Crystal & System & Method & Remark & Result \\
\hline
w-AlN & (Si$_\text{Al}$ + Ti$_\text{Al}$) complex, charge -1, spin 3/2, about C1 symmetry, nucleus: Al with 4 N at 1.84 to 1.95 Å, 2.9 Å from the atom with the most spin & PBEsol on HSE06 geometries & - & quadrupole coupling eQVzz/h of ²⁷Al -5.98 MHz; net spin on the atom (in its Voronoi cell) 0.102 electrons \\
reaction Ti(CH3)2Cp2* → Ti(CH3)Cp2* + CH3* on Si/Ti-terminated C54-TiSi2(131) (axes a < b < c) & - & rev-vdW-DF2 & this method missed its lab check; the barrier may be too low, as DFT didn't follow the whole path & activation barrier from the adsorbed reactant 0.45 eV; energy of the transition state relative to the gas-phase reactant -1.42 eV \\
amorphous In-Ga-Zn oxide (In:Ga:Zn = 4:1:1) & In atom (with a share of the trapped electrons; neighbours O at 2.06, 2.20, 2.25 and 2.38 Å; nearest metal In at 2.92 Å; 1.62 Å from the defect) at an O vacancy with one H 4.1 Å away (charge -1; as H on metal; the missing O was bonded to 3 In and 1 Ga; the metals nearest to the vacant site are In at 1.6 Å, In at 1.7 Å, In at 2.5 Å, In at 3.3 Å and In at 3.4 Å) & DFT (r2SCAN) & such values missed their lab check, which had only other elements; a learned potential made the glass; it may ionize in a larger cell; metals trap two of the electrons, and in HSE06 such forms are almost never as stable as charge +1 & quadrupole coupling C_Q of ¹¹⁵In -265 MHz; field-gradient asymmetry η 0.35 \\
decomposition of surface-bound CH$_{3}$CH$_{2}$I to surface-bound CH$_{3}$CHI and H on Ir(111) with 4.8 coadsorbed I atoms per nm² & A = 1.03 nm² & RPBE//rev-vdW-DF2 & an adsorbed state may be short-lived & reverse activation barrier from the separately adsorbed products 0.75 eV \\